Calculations on the gas-phase dissociative ionization e⁻ + MoPhF5 → MoF5⁺ + Ph + 2 e⁻ with r²SCAN-D4//ωB97X-D3(BJ) (remark: not checked against measurements) yield a reaction threshold energy from thermochemistry at 0 K of 11.33 eV.
With PBE0-D3(BJ)//ωB97X-D3(BJ), we obtain for the gas-phase dissociative electron attachment e⁻ + SiH(NHMe) → SiH⁻ + NHMe (remark: not checked against measurements) a reaction threshold energy from thermochemistry at 0 K of 2.84 eV.